Simulation summary

gold (Fm3̄m), Si_Au
functional: r²SCAN
relaxation volume (216-site supercell): -1.5 Å³
distance from the defect atom to the nearest Au atom: 2.69 Å
displacement of the Si defect atom from the center of its site: 0.34 Å
Bader charge of the Si defect atom: 0.61 e